Computed values

Task: estimate the r²SCAN ΔSCF on r²SCAN+rVV10 geometries result for a C atom (bonded to 3 F and C; one of 2 alike) of intact adsorbed hexafluoroacetylacetone (enol) on Ru(0001)-p(2×2)-O (θ = 1/4, hcp sites) (coverage 0.99 per nm²) (remark: its lab check passed, but had no case like this).
Answer: C 1s XPS peak position on a Fermi-referenced binding-energy scale calibrated with one measured line 291.23 eV

Q: What does PBEsol ΔSCF on r²SCAN+rVV10 geometries give for a C atom (bonded to 3 H and C; one of 2 alike) of intact adsorbed SiH3(NEt2) on clean RuAl(110) surface (coverage 1.00 per nm²) (remark: its lab check passed, but had no case like this; at best metastable, as a reacted form is lower)?
A: The C 1s XPS peak position on a Fermi-referenced binding-energy scale calibrated with one measured line is 284.84 eV.

Q: What does PBEsol ΔSCF on r²SCAN+rVV10 geometries give for a C atom (in C4H13HfN2O; bonded to 3 H and N; C-N 1.47 Å; one of 3 alike) of the adsorbed product of the step O-Hf(C5H5)(NMe2)2* + H2O → O-Hf(NMe2)2(OH)* + CpH (earlier: HfCp(NMe2)3 binds at O-H and loses NMe2 as HNMe2) on α-cristobalite SiO2(101) with 4.9 single silanols per nm² (coverage 0.61 per nm²) (remark: its lab check passed, but had no case like this; the product may have lower forms)?
A: The C 1s binding energy (referenced to the vacuum level of the adsorbate-free surface, calibrated to one measured line) is 290.96 eV.

Q: What does PBEsol ΔSCF on r²SCAN+rVV10 geometries give for a C atom (in C5H5; bonded to H and 2 C) of the adsorbed product of the step RuCp2 → Ru(C5H5)* + C5H5* on bare Cu(111) slab (coverage 1.14 per nm²) (remark: its lab check passed, but had no case like this; the product may have lower forms)?
A: The C 1s XPS peak position on a Fermi-referenced binding-energy scale calibrated with one measured line is 284.29 eV.